First-principles data

At the ωB97M-V//ωB97X-D3(BJ) level, gaseous Cu(NMe2) (name: (dimethylamido)copper) shows a Cu 4s character of the excess-electron orbital in the relaxed anion of 65 %, a N 2p character of the excess-electron orbital in the relaxed anion of 8 %, a Cu 3d character of the excess-electron orbital in the relaxed anion of 5 %, a N 2s character of the excess-electron orbital in the relaxed anion of 4 %, a proportion of the added electron's orbital lying outside the occupied shells of the free atoms at the optimized anion geometry of 16 % and a root-mean-square orbital radius r_rms of the excess electron (relaxed anion) of 2.4 Å.
At the ωB97M-V//ωB97X-D3(BJ) level, gaseous Cu(OMe) (name: methoxocopper) shows a Cu 4s character of the excess-electron orbital in the relaxed anion of 69 %, an O 2p character of the excess-electron orbital in the relaxed anion of 8 %, a Cu 3d character of the excess-electron orbital in the relaxed anion of 5 %, a proportion of the added electron's orbital lying outside the occupied shells of the free atoms at the optimized anion geometry of 15 % and a root-mean-square orbital radius r_rms of the excess electron (relaxed anion) of 2.3 Å.